## Ta2WB2, (100) film, about 12 Å thick (on the ordered crystal's own axes)
HSE12s results
WF: 4.24 eV

## MgRh2Zn2 (P4/mbm), (100) surface, 6.9 Å film
PBEsol results
WF: 4.43 eV

## Ta2CN (P-6m2), (11-20) surface, 4.5 Å film
HSE06 results
WF: 4.10 eV

## CoIn (P6/mmm), (101̄0) face, 10.4 Å thin film
PBEsol results
WF: 4.35 eV

## ZrPdAg (I4mm), (100) surface, 8.7 Å film
rev-vdW-DF2 results
WF: 4.20 eV

## Pd3AuBi6Sb2 (R-3), (0001) surface, 7.9 Å film
r²SCAN results
remark: doubtful: the cells may differ in a second way, such as a distortion that only some of them made, so their differences needn't come from the stated change
WF: 4.11 eV

## TaW₂Mo (F4̄3m), (110) face, 4.5 Å thin film
HLE17 results
WF: 4.91 eV

## Pd₃Cu (P6₃/mmc), (0001) face, 11.1 Å thin film
HSE06 results
WF: 5.19 eV

## BaCu2Al (P63/mmc), (10-10) surface, 7.4 Å film
HSE06 results
WF: 2.98 eV

## HfRuPtSi₂ (I4̄m2), (100) face, 5.9 Å thin film
r²SCAN results
WF: 4.72 eV

## Ag₃CuIn (Pnma), (100) face, 7.0 Å thin film
r²SCAN results
WF: 4.10 eV

## NbIr₅Ga₄ (P4/mmm), (110) face, 8.3 Å thin film
SOGGA results
WF: 4.88 eV

## Ti₄Mo₃ (R3̄m), (0001) face, 12.8 Å thin film
r2SCAN+SOC results
WF: 3.95 eV

## Ta3V2Mo3 (Immm), (010) surface, 4.5 Å film
PBEsol results
WF: 4.61 eV

## ZrNbNiSi₂ (C2/m), (001) face, 8.2 Å thin film
r²SCAN results
WF: 3.42 eV

## HfFe₆Sn₆ (P6/mmm), (101̄1) face, 8.1 Å thin film
r²SCAN results
remark: not the ground state
WF: 4.41 eV